- Ni6Pr2Pt3 (R-3c): GGA-PBE lattice parameter along the a axis 7.844 angstrom, c 20.37 angstrom
- NaAgClBr (R3m), +2% biaxial strain in the (0001) plane: GGA-PBE strain energy 2.115 meV per atom, direction-averaged in-plane stress σ_ip (positive for tension) 0.750 GPa
- ClHg2I (I4mm), under uniaxial strain of +2% in the [110] direction: DFT-LDA strain energy 1.387 meV per atom, uniaxial normal stress (compression negative) 0.734 GPa
- AgCrSeTe (R3m), biaxially strained by +3% in the (0001) plane: SevenNet-0 (machine-learned potential) atomic volume 24 Å^3/atom